formula & case & theory & remark & vertical transition level (-1 → 0) relative to the valence band maximum [eV] & unrelaxed charge transition level, energy below E_CBM, -1 → 0 in the -1 geometry [eV] \\
\hline
SiN1.333 glass & nitrogen vacancy defect, arithmetic mean over sites & DFT-HSE06 & this method missed its lab check in oxides; a learned potential made the glass & 1.26 & 2.96 \\